Compound; Space group; System; Method; Remark; Result
Au1 Ge1 La1 Zn2; I4mm; Au-197 Moessbauer spectrometry; DFT (r2SCAN); -; "quadrupolar splitting for Au -0.85 mm/s; EFG V_zz (Au) -7.98 ×10²¹ V/m²; Au-site field-gradient asymmetry parameter 0.00"
BaSrAuN; Cmcm; -; r2SCAN+rVV10; -; "EFG V_zz (Au) -7.61 ×10²¹ V/m²; Au-site field-gradient asymmetry parameter 0.64; Au quadrupolar coupling constant C_Q (absolute value) 101 MHz; highest NQR transition frequency for Au 53.6 MHz"
Ag1 As1 In2 S2; I-4m2; N-on-S substitution; hybrid DFT (HSE06); further charges may be stable; "(0/-) level relative to the valence band maximum 0.39 eV; (0/-) level's depth below the conduction band minimum 0.41 eV"
FeCo8Ir2; C2/m; -; DFT (r2SCAN); -; "Fe-site field-gradient asymmetry parameter 0.09; EFG V_zz (Ir) -2.66 ×10²¹ V/m²; Ir-site field-gradient asymmetry parameter 0.35; Ir quadrupolar coupling constant C_Q (absolute value) 52.5 MHz; highest NQR transition frequency for Ir 26.8 MHz"